Calculated properties

orthorhombic Pt1 Re1 Rh2 in Pmma; r2SCAN; net spin moment: 0.00 μB/atom